First-principles data

1. glassy InGaZnO4, Ga atom (bonded to 4 O; 3.43 Å from the defect) at an O vacancy (charge +2; the missing O was bonded to 1 In, 1 Ga and 2 Zn; nearest metals Zn at 1.9 Å, Ga at 2.4 Å, Zn at 2.5 Å, In at 2.6 Å and Ga at 3.4 Å): HSE06 on r²SCAN geometries (remark: such values missed their lab check; a learned potential made the glass; includes a lasting rearrangement of the glass) quadrupole interaction constant C_Q of the ⁷¹Ga nucleus -17.2 MHz
2. glassy Ga2O3, Ga atom (with a share of the trapped electrons; neighbours O at 1.87, 1.87 and 1.88 Å; nearest metal Ga at 2.38 Å; 4.71 Å from the defect) at interstitial H (charge -1; as a hydroxyl; nearest metals Ga at 2.4 Å, Ga at 2.4 Å, Ga at 2.8 Å, Ga at 3.0 Å and Ga at 3.3 Å): DFT (r2SCAN) (remark: such values missed their lab check; a learned potential made the glass; metals trap two of the electrons, and in HSE06 such forms are almost never as stable as charge +1; includes a lasting rearrangement of the glass) quadrupole interaction constant C_Q of the ⁷¹Ga nucleus -23.1 MHz, asymmetry ηQ of the quadrupole coupling tensor 0.47
3. amorphous indium gallium oxide with an atomic In:Ga ratio of 1:5, Ga atom (bonded to 4 O; 2.31 Å from the defect) at an O vacancy holding two H (charge +2; as one H on metal and a hydroxyl; the missing O was bonded to 3 Ga; nearest metals Ga at 2.0 Å, Ga at 2.2 Å, Ga at 2.6 Å, Ga at 3.2 Å and Ga at 3.4 Å): LAK on r²SCAN geometries (remark: such values missed their lab check; a learned potential made the glass; the sign means little, as η is near 1) quadrupole interaction constant C_Q of the ⁷¹Ga nucleus -6.4 MHz
4. a-In–Ga–Zn–O with cation ratio In:Ga:Zn = 2:3:1, Ga atom (neighbours O at 1.84, 1.86, 1.87, 1.88 and 2.14 Å; nearest metal Zn at 3.05 Å; 2.36 Å from the defect) at interstitial H (charge +1; as a hydroxyl; nearest metals Ga at 2.4 Å, In at 2.4 Å, Zn at 2.5 Å, Ga at 2.6 Å and Ga at 2.9 Å): LAK on r²SCAN geometries (remark: such values missed their lab check; a learned potential made the glass) quadrupole interaction constant C_Q of the ⁷¹Ga nucleus -8.3 MHz, asymmetry ηQ of the quadrupole coupling tensor 0.57
5. amorphous In-Ga oxide (In:Ga = 3:1), Ga atom (bonded to 4 O; 3.57 Å from the defect) at an O vacancy (charge +2; the missing O was bonded to 2 In and 1 Ga; nearest metals In at 2.4 Å, In at 2.5 Å, Ga at 3.0 Å, In at 3.2 Å and Ga at 3.4 Å): HSE06 on r²SCAN geometries (remark: such values missed their lab check; a learned potential made the glass) quadrupole interaction constant C_Q of the ⁷¹Ga nucleus 14.9 MHz
6. a-In–Ga–Zn–O with cation ratio In:Ga:Zn = 4:2:3, Ga atom (bonded to 4 O at 1.80 to 1.86 Å), defect-free quenched configuration #5: HSE06 on r²SCAN geometries (remark: such values missed their lab check; a learned potential made the glass) quadrupole interaction constant C_Q of the ⁷¹Ga nucleus 10.4 MHz
7. a-In–Ga–Zn–O with cation ratio In:Ga:Zn = 1:2:1, Ga atom (bonded to 5 O at 1.82 to 2.10 Å), defect-free quenched configuration #1: LAK on r²SCAN geometries (remark: such values missed their lab check; a learned potential made the glass) quadrupole interaction constant C_Q of the ⁷¹Ga nucleus -19.2 MHz